First-principles data

Calculations on amorphous antimony-tellurium-sulfur (15 at.% Sb, 20.4 at.% Te and 64.6 at.% S) with r2SCAN+D3 (remark: a learned potential made the glass; the network and its density may be an artifact of the potential) yield a ΔEf of 0.004 eV atom⁻¹.
Calculations on amorphous indium-germanium-tellurium-selenium (5 at.% In, 8 at.% Ge, 69 at.% Te and 18 at.% Se) with r2SCAN+rVV10 yield an energy of formation of 0.003 eV atom⁻¹.
With r2SCAN+D3, we obtain for amorphous antimony-selenium (17 at.% Sb and 83 at.% Se) (remark: a learned potential made the glass; the network and its density may be an artifact of the potential) a ΔEf of -0.018 eV atom⁻¹.
With r2SCAN+rVV10, we obtain for amorphous arsenic-tellurium-selenium (8 at.% As, 27 at.% Te and 65 at.% Se) an energy of formation of 0.064 eV atom⁻¹.
Calculations on amorphous antimony-sulfur (18 at.% Sb and 82 at.% S) with r2SCAN+D3 (remark: a learned potential made the glass; the network and its density may be an artifact of the potential) yield a ΔEf of -0.035 eV atom⁻¹.
Calculations on amorphous indium-selenium (12 at.% In and 88 at.% Se) with r2SCAN+rVV10 yield an energy of formation of -0.094 eV atom⁻¹.
Calculations on amorphous Sb23Se77 with r2SCAN+D3 (remark: a learned potential made the glass; the network and its density may be an artifact of the potential) yield a ΔEf of -0.059 eV atom⁻¹.
With r2SCAN+rVV10, we obtain for amorphous arsenic-tellurium-selenium (10 at.% As, 28 at.% Te and 62 at.% Se) an energy of formation of 0.061 eV atom⁻¹.
Calculations on amorphous SbSe4 with r2SCAN+D3 (remark: a learned potential made the glass; the network and its density may be an artifact of the potential) yield a ΔEf of -0.036 eV atom⁻¹.
Calculations on amorphous antimony-tellurium-selenium (9 at.% Sb, 54 at.% Te and 37 at.% Se) with r2SCAN+rVV10 yield an energy of formation of 0.043 eV atom⁻¹.